Computed values

We ran BEEF-vdW on rescaled rev-vdW-DF2 geometries on Ni-substituted RhAl(110) (one Al replaced in the terminating Al/Rh plane) (remark: the same calculation in rev-vdW-DF2 missed its lab check on pure metals) and found that its substitution energy (Ni taken from ferromagnetic solid Ni, Al returned to solid Al) is 2.10 eV and its segregation energy (from the like site 4.3 Å deep, negative if this site is favored) is 0.02 eV.
We ran HSE06 ΔSCF on r2SCAN+rVV10 geometries on a surface O atom (bonded to 3 In; 1.4 Å below the surface's top heavy atom; one of 3 alike) of fluorinated bixbyite In2O3(111), with 10.1 F per nm² (remark: its lab check passed, but had no case like this; one of several forms of this termination) and found that its core-level O 1s binding energy (from the vacuum level, calibrated to one measured line) is 536.13 eV and its core-level O 1s binding-energy shift (relative to the substrate's own line) is 0.01 eV.
We ran r2SCAN+rVV10//rev-vdW-DF2 on the surface reaction W(C2H5)F4_ads → W(C2H5)F3_ads + F_ads on single-crystal W(110) (remark: the same calculation in rev-vdW-DF2 missed its lab check; no saddle, as the path falls straight to the products) and found that its energy of the proposed path's top above the adsorbed reactant is 0.02 eV.
We ran rev-vdW-DF2 on the reaction CCCCC* → CCCC* + C* on Al/Co-terminated CoAl(110) and found that its C-C distance in the transition state (breaking bond) is 1.91 Å, its magnitude of the transition state's imaginary frequency (rigid slab) is 364 cm-1, its net Bader charge on the adsorbate in the transition state is -3.30 e and its zero-point correction to the forward barrier is -0.04 eV.
When Y,Ge-codoped polar orthorhombic (Pca2_1) Hf0.5Zr0.5O2 with Y on 12.5% and Ge on 6.25% of the cation sites and compensating vacancies on 3.12% of the O sites (zero stress, single Hf13Zr13Y4Ge2O62 SQS, single domain, axis 1 ∥ long axis, axis 3 ∥ P (fluorite reference)) is calculated with PBEsol (remark: not checked against measurements), the piezoelectric constant e31 is -0.67 C/m², the piezoelectric constant e32 is -0.96 C/m², the piezoelectric constant e15 is 0.07 C/m² and the piezoelectric constant e24 is 0.74 C/m².
We ran r2SCAN+rVV10 on polar orthorhombic ZrO2 (space group Pca2_1) with compensating V_O on 1.56% of O sites and Y on 6.25% of cation sites, the dopants filling adjacent cation planes normal to the b axis in turn (stress-free Zr30Y2O63 cell, monodomain, 1 = long axis, 3 = polarization direction with fluorite as the nonpolar reference) (remark: not checked against measurements) and found that its piezoelectric constant d33 is -3.1 pm/V, its piezoelectric constant d31 is -1.7 pm/V, its piezoelectric constant d32 is -3.7 pm/V, its piezoelectric constant d15 is -2.7 pm/V, its piezoelectric constant d24 is 8.6 pm/V and its piezoelectric constant d33,f of a clamped film (along c) is -4.77 pm/V.
When CaSiZn (space group P63/mmc) (crystal structure from r2SCAN) is calculated with LAK, the product ρλ of resistivity and mean free path (constant mean free path, along a) is 140 ×10⁻¹⁶ Ω m², the product ρλ of resistivity and mean free path (constant mean free path, along c) is 161 ×10⁻¹⁶ Ω m² and the product ρλ of resistivity and mean free path (constant mean free path, from the conductivity's mean over directions) is 146 ×10⁻¹⁶ Ω m².
When aluminum solute on a ruthenium site at an edge ⟨a⟩ dislocation on the basal plane of Ru (space group P63/mmc) (1/3⟨11-20⟩(0001) slip system, line direction ξ = ⟨1-100⟩, 1 defect per 9.3 Å of line length) is calculated with PBEsol, the distance from Al to its nearest atom (at the core) is 2.51 Å, the Löwdin charge of Al (at the core) is -0.52 e, the distance of its best site from the core's centre is 2.2 Å and the excess Voronoi volume of its best site in the clean core is 11.2 %.
We ran PBEsol on rescaled r2SCAN geometries on an unsupported (10-10) film with a thickness of 1.26 nm, made of CW (space group P-6m2) (thickness: 10 atomic layers, surfaces: nonequivalent, top termination: C) (remark: functionals differ widely on its moments) and found that its density of states at the Fermi level is 0.360 states/(eV atom).
When one H substituting for O in amorphous In-Ga-Zn oxide (In:Ga:Zn = 1:2:1) (site mean) is calculated with r2SCAN + transition-state theory (remark: a learned potential made the glass; not checked against measurements; in r2SCAN it would probably ionise first at some sites), the log10 of the lowest-barrier hop's rate per second (charge +1, from H on metal to a hydroxyl, at 100 °C) is -2.2, the log10 of the lowest-barrier hop's rate per second (charge +1, from H on metal to a hydroxyl, at 250 °C) is 2.2 and the log10 of the lowest-barrier hop's rate per second (charge +1, from H on metal to a hydroxyl, at 400 °C) is 4.7.
When an O vacancy with added N near the interface of amorphous HfO2 on amorphous In2O3 (1.0 Å into the amorphous HfO2 from interface 1) is calculated with HISS (remark: one site in one model; shallow levels aren't counted; includes a wider rearrangement of the stack), the stable charge with the Fermi level at the VBM of amorphous In2O3 is 4 e and the stable charge with the Fermi level at the CBM of amorphous In2O3 is -1 e.
When 1L-WSSe on 1L-WSe2 (AbA/CaC, S-W-Se bottom to top) (site letters run upward, cations lowercase and anions uppercase, layers constrained to equal in-plane lattice constants) is calculated with rev-vdW-DF2 with spin-orbit coupling (remark: not checked against measurements), the computed band gap is 0.62 eV.